Simulation summary

PBE gives fluorite CaF2 a lowest zone-centre optic mode frequency (negative when imaginary) of 233.6 cm-1.

PBEsol predicts that CdGePSb (R3m, #160) has an average volume per atom of 26.8 Å³ per atom.

r²SCAN predicts that As2GaIn6P5 (I4mm, #107) (+2.4% biaxial strain in the (001) plane, other dimensions held) (remark: doubtful: the average over energy may be far from the value at the Fermi level itself, and can even change the other way) has a DOS within ~0.4 eV of EF of 0.426 states/eV per atom.

PET-OMat-S (machine-learned potential) gives BKN2Na2 (I4/mmm, #139) a bulk elastic modulus of 43 GPa.

HSE06 predicts that ordered Mg0.5Zn0.5O (P4/mmm, #123) (+2% uniaxial strain along [100], other dimensions held) has a theoretical band-gap energy of 3.47 eV. When Mg0.5Zn0.5O (alloy) is measured, the band gap is 4.5 eV (film, metastable solid solution).

HSEsol gives ordered Mo0.75W0.25S2 (Imm2, #44) a theoretical band-gap energy of 1.33 eV.

PBE gives Co3Ta (Pm-3m, #221) (on the lattice of TaRu3) a magnetic moment of 0.46 μ_B/atom.

PBEsol predicts that Co2Ni3Si10 (R-3m, #166) (+0.8% biaxial strain in the (0001) plane) has a DOS within ~0.4 eV of EF of 0.227 states/eV per atom, a strain-induced change in total energy of 1.697 meV atom⁻¹ and a direction-averaged in-plane stress σip (positive for tension) of 2.629 GPa.

PBE predicts that fcc Ti has a crystal density of 4.570 g/cm³, a mean nearest-neighbour (NN) spacing of 2.908 Å, an a of 4.113 Å and a closest interatomic contact involving titanium of 2.908 Å. Measurements on Ti (fcc, Fm-3m) find a = 4.02 Å (film, nanostructure, nanocrystalline, initial growth stage, ion-beam sputtered). Measurements on Ti (α, hexagonal, P63/mmc) find a density of 4.5 g/cm³.

PET-OMat-S (machine-learned potential) predicts that MgP2Sn (Ima2, #46) has an average volume per atom of 22.0 Å³ per atom.

PBE+D3(BJ) predicts that 1T-SnSe2 (P-3m1) has a bulk elastic modulus of 35 GPa.

PBEsol predicts that C3N3Nb2Zr4 (P-3m1, #164) (P-3m1 order with 17% unlike pairs) has a crystal density of 7.406 g/cm³, a mean nearest-neighbour (NN) spacing of 2.262 Å, an a of 3.217 Å and a c-axis length of 15.73 Å.